DFT results

Calculations on the reaction [C2H3O2]* + MoCl5 → Cl* + [C2H3O2]MoCl4* at a full inhibitor layer of acetic acid (bound by AcOH + OH* → C2H3O2* + H2O; 5.4 per nm²) on amorphous Al2O3 with 7.2 OH per nm² (1.11 nm² cell, gas at 10 Pa) with transition-state theory on rev-vdW-DF2//r²SCAN+rVV10 (remark: not checked against measurements; an unconfirmed saddle; one patch of a glass that a learned potential made; other bonds change too; the reference layer relaxed to a lower form; the slab has a lower form; with estimated vibrations) yield an Arrhenius activation energy for reaction from the adsorbed state (400 °C) of 2.12 eV, a log10 of the surface reaction rate constant relative to the adsorbed state, k in s⁻¹, T = 400 °C of -2.7, a log10 of the back-reaction rate constant in s⁻¹ at 400 °C of 4.6 and a log10(forward TOF / s⁻¹) at 400 °C, without the back reaction of -11.7.